DFT results

- Σ59 (553)[1-10] symmetric tilt grain boundary in bcc Mo: DFT-r2SCAN (remark: not checked against measurements) work of separation 4.41 J/m2
- *N(CH3)3 → *CH3N(CH2)CH3 + *H over Ir(111): rev-vdW-DF2 (remark: not checked against measurements) reaction energy E_rxn, non-interacting separate adsorbates -0.29 eV
- As DB (backed by 2 Ga) near the Al2O3/GaAs(001) interface (As-terminated GaAs), 0.7 Å into the GaAs from interface 1, the upper As-terminated (001) face of GaAs against Al2O3, total charge +1, reaction: As-H + H on an anion → bare As + H2: DFT-r2SCAN (remark: one path at one site in one model; the bonds that change differ from those named; only H's modes are counted; not checked against measurements) ZPE correction to E_a,fwd with ordinary hydrogen (protium) -0.125 eV, zero-point energy contribution to the forward reaction barrier for deuterium -0.088 eV, ΔE_ZPE,rev (H) 0.002 eV, zero-point correction to the reverse barrier with deuterium 0.001 eV, zero-point vibrational energy (ZPVE) correction to the energy of reaction, with H -0.127 eV, ΔE_ZPE (reaction, D) -0.090 eV
- gaseous Ru(allyl)(CO)2, name: (allyl)dicarbonylruthenium: binary-encounter-Bethe (BEB) theory on Hartree-Fock orbitals with an ωB97M-V threshold (remark: not checked against measurements; Hartree-Fock's electronic state may differ from DFT's) total ionisation cross section σ_ion for 70 eV electrons 17.5 Å², total ionisation cross section σ_ion for 100 eV electrons 17.4 Å², total ionisation cross section σ_ion for 200 eV electrons 14.4 Å², total ionisation cross section σ_ion for 500 eV electrons 8.71 Å², total ionisation cross section σ_ion for 1000 eV electrons 5.36 Å²